single Ir adatom on α-cristobalite SiO2(101) with 4.9 Si-CH3 per nm², without surface reaction / rev-vdW-DF2 (remark: the same calculation in r2SCAN+rVV10 missed its lab check; rests on an intact structure that is metastable against reacting with the surface) / binding energy relative to the free atom (positive = bound): 0.46 eV
the gas-phase reaction Al(CH3)BrCl → AlBr + CH3Cl / transition-state theory on ωB97M-V//PBE0-D3(BJ) with Lindemann falloff (remark: this method missed its lab check on main-group rates; the program warned about an electronic state) / log10 of the rate coefficient in s⁻¹ at 300 °C with N2 as bath gas at 100 Pa: -25.8
α-SnO (P4/nmm), P_O / DD-RSH-CAM (remark: this method missed its lab check) / highest stable charge state: 0.00 e / lowest charge state that is stable: -1 e
Cl substituting for Si at the coincidence interface of B20 CoSi(001) with bcc Ta(110), area per solute 1.15 nm², surface cell ratio 6:15, relative rotation 1°, residual Ta strain 2.7% / -3.2% / r²SCAN (remark: this method missed its lab check; an idealized interface, with no sites tried inside the Ta; the host has moments that may be an artifact; the interface was relaxed in a higher electronic state; the conductor would break within itself first) / ΔW_sep per solute atom (Rice-Wang), solute on the Ta fracture surface, negative for embrittlement: -3.28 eV / change in work of separation per unit area (solute on the Ta fracture surface): -0.46 J m-2
O in place of one Si atom in the top plane of the Si/Ti-terminated C54-TiSi2(131) surface, axes a < b < c, O relaxes off the site / RPBE on rescaled rev-vdW-DF2 geometries (remark: the same calculation in rev-vdW-DF2 missed its lab check on pure metals) / E_sub (O from H2O(g) − H2(g), Si to Si(s)): -1.08 eV / energy of segregation from the corresponding site 4.6 Å deep to this site (negative if favorable): -3.21 eV
12.5 cat% Y-doped polar orthorhombic ZrO2 (Pca21) with charge-compensating vacancies on 3.12% of the oxygen sites and dopants sequentially filling neighboring cation layers perpendicular to the c axis, Zr28Y4O62 cell at its equilibrium lattice parameters / HSE (remark: the polar phase is strongly distorted; linear only in small fields) / mean static dielectric constant at fixed strain: 28.8 / κ along the long axis a (static, fixed strain): 22.0 / b-axis static k value at fixed strain: 28.7 / static dielectric tensor component ε33 at fixed strain, with 3 along the polar axis c: 35.8
bare (0001) face of beta-Si3N4, surface Si atom (bonded to 3 N, and to O of the adsorbate; 0.2 Å below the adsorbate-free surface's top heavy atom) beside reacted H2O (split into OH (on Si) and H (on N)), coverage = 0.67/nm2 / r2SCAN+rVV10 (remark: the surface is metastable, as it has a lower form; other products may be lower) / length of the shortest silicon–nitrogen bond: 1.71 angstrom / distance from Si to its farthest bonded N neighbor: 1.79 angstrom / Si(surface)-O(adsorbate) bond distance: 1.60 angstrom
amorphous phosphosilicate with a 1:8 phosphorus-to-silicon atom ratio (represented by Si32P4O74), reaction P-O + HCl → P-Cl + H-O of one molecule with one P-O bond, at one 1.58 Å bond between the attacked P (bonded to 4 O) and the leaving O (bonded to 1 P and 1 Si, bond angle 137°), selected for its low transition state / r2SCAN on r2SCAN+rVV10 geometries (remark: barely checked against measurements; the glass is a bond-switching model; other bonds change too; probably about 0.2 eV too low, to judge by coupled cluster on molecules; the highest of 2 saddles) / E(TS) − E(free molecule) − E(empty glass): 1.50 eV / ΔE‡ relative to the molecule's lowest minimum beside the bond: 1.48 eV
adsorbed MoF6 + adsorbed Si → adsorbed MoF5 + adsorbed SiF on Si-terminated tetragonal MoSi2(112) / r2SCAN+rVV10//rev-vdW-DF2 (remark: this method puts whole depositions too far uphill; the surface itself rearranges) / reaction energy with each species adsorbed separately: -0.84 eV
SiH2Cl2 over Mo(110) half covered by a (2×1) O adlayer in threefold hollows, coverage 0.89 per nm², reacted: split into SiH2Cl (on O) and Cl (on Mo), 1 Si-Cl bond opened / r2SCAN+rVV10 (remark: not checked against measurements; other products may be lower) / energy change on reactive adsorption of the gas-phase molecule (negative if exothermic): -1.93 eV
gas-phase dissociation CuH(hfac)⁻ → CuH⁻ + hfac, hfac: hexafluoroacetylacetonato / ωB97M-V//ωB97X-D3(BJ) (remark: not checked against measurements; the double hybrid and the other functionals disagree) / E_diss at 0 K: 5.32 eV
polar o-HfO2 with 6.25% of the cations replaced by Sc and 1.56% of the O sites left vacant as compensation, coherently strained (001) film, +2% biaxial, disorder represented by one Hf30Sc2O63 quasirandom cell, single ferroelectric domain, 1-axis long, 3-axis parallel to the fluorite-referenced polarization / LDA (remark: not checked against measurements) / C11: 325 GPa / C22: 381 GPa / C33: 364 GPa / C23: 119 GPa / C13: 101 GPa / C12: 110 GPa
AlN(10-10), with one OH on each top Al and one H on each top N, after replacing 4.3 OH per nm² by F, removal of one surface atom as AlF3(g), 0.93 nm² cell / r2SCAN+rVV10 (remark: not checked against measurements; an upper bound; the starting surface has a lower form) / minimum removal energy over the sites sampled, any ligands coming from the surface: 7.42 eV
gas-phase reaction HF + Si(O)(OSiH3)2 → SiF(OH)(OSiH3)2, second reactant: a molecular model of a silanone, which is an Si=O; surface modeled: silica / ωB97X-D3(BJ) / entropy of reaction at 298 K and 1 bar: -125.6 J/(mol K) / ZPE contribution to the enthalpy of reaction: 11.1 kJ mol⁻¹
gas-phase dissociative electron attachment e⁻ + Mg(OH)(OtBu) → Mg(OtBu) + OH⁻ / ωB97M-V//ωB97X-D3(BJ) (remark: not checked against measurements) / thermochemical reaction threshold ΔE(0 K): 2.98 eV
third transition state in the aqueous cleavage of the Al-O bond of [Al(OH)3-OSi(OH)3]⁻ (a cluster model of a silicate of Al) by HF2⁻, 3 further explicit waters, etchant at 1 mol/L, a path on which the metal first binds the new group; at this point: Al-O breaks / B3LYP-D4/C-PCM (remark: continuum solvation is poor at so high a charge) / distance between the central Al and the leaving O: 2.791 angstrom / magnitude of the unstable-mode frequency: 101 cm^-1
Rh (Fm-3m), in biaxial tension in (100), equal strains in the plane, free along its normal / r²SCAN (remark: run without spin, though a magnetic state lies lower at the highest stress; past the first instability in r2SCAN) / Rh–Rh bond length (most elongated bond, biaxial strain ε = 8%): 2.902 angstrom / Rh–Rh bond length (most elongated bond, biaxial strain ε = 9.3%): 2.936 angstrom / Rh–Rh bond length (most elongated bond, biaxial strain ε = 10%): 2.956 angstrom / Rh–Rh bond length (most elongated bond, biaxial strain ε = 10.5%): 2.969 angstrom / Rh–Rh bond length (most elongated bond, biaxial strain ε = 11%): 2.983 angstrom / Rh–Rh bond length (most elongated bond, biaxial strain ε = 12%): 3.010 angstrom
the gas-phase ion-pair formation e⁻ + ReF4 → ReF3⁺ + F⁻ + e⁻ / CCSD(T)//ωB97X-D3(BJ) (remark: not checked against measurements) / thermochemical reaction threshold ΔE(0 K): 10.22 eV
the gas-phase dissociative ionization e⁻ + SiF3(Me-amd) → SiF3⁺ + Me-amd + 2 e⁻, Me-amd: N,N'-dimethylacetamidinato / ωB97M-V//ωB97X-D3(BJ) (remark: not checked against measurements) / thermochemical reaction threshold ΔE(0 K): 13.80 eV
zinc-blende SiGe, V_Si, ordered alloy, q = -2, S = 1, ~C_3v / r2SCAN on HSE06 geometries (remark: the ground state is unsure) / sum of Ge atomic spin populations: 1.27 electrons / sum of Si atomic spin populations: 0.73 electrons
amorphous HfO2 film surface with an areal OH density of 6.7/nm², reaction [C2H5O]* + HfCl4 → Cl* + [C2H5O]HfCl3 at a full inhibitor layer of ethanol (bound by EtOH + OH* → C2H5O* + H2O; 5.9 per nm²), less one molecule per cell,, at a gas pressure of 10 Pa, in a 1.19 nm² simulation cell / transition-state theory on rev-vdW-DF2//r2SCAN+rVV10 (remark: not checked against measurements; in the adsorbed product the ligand only bridges to the surface; one patch of a glass that a learned potential made; the separated products may be too high; with estimated vibrations) / Ea for desorption of the gaseous product (Arrhenius, 250 °C): 0.74 eV / decadic logarithm of the rate constant for release of the gaseous product from the surface in s⁻¹ at 250 °C: 12.9
F on O's site in amorphous InGaZnO4, at an O site originally bonded to Ga at 1.88 Å, Zn at 2.06 Å, Ga at 2.15 Å, In at 2.18 Å, Fermi level at the conduction band minimum, against ½F2 and ½O2 / HSE06 (relaxed in HSE06) (remark: a learned potential made the glass; not checked against measurements; one site in one model; may include the glass's own relaxation) / defect formation energy E^f[X^q] for q = +1: -1.35 eV / defect formation energy E^f[X^q] for q = -1: 0.69 eV
BH2N(C(CH3)(NCH3))(CH3)/Ru(10-11) / detailed balance with unit sticking on RPBE//rev-vdW-DF2 (remark: the same calculation in rev-vdW-DF2 missed its lab check on binding energies) / lg(k_des/s⁻¹) at T = 200 °C: 2.7 / lg(k_des/s⁻¹) at T = 300 °C: 5.8 / lg(k_des/s⁻¹) at T = 400 °C: 8.0
5-coordinated surface site of GaF3 (01-12), reaction Ga* + 3 F* + 2 Al(CH3)3(g) → Ga vacancy + GaF(CH3)2(g) + 2 AlF(CH3)2(g) at a top Ga atom (originally bonded to 5 F), simulation cell with a 2.01 nm² cross-section parallel to the surface / rev-vdW-DF2//r2SCAN+rVV10 (remark: r2SCAN+rVV10 missed its lab check on which materials etch) / ΔE_overall per atom removed: 1.01 eV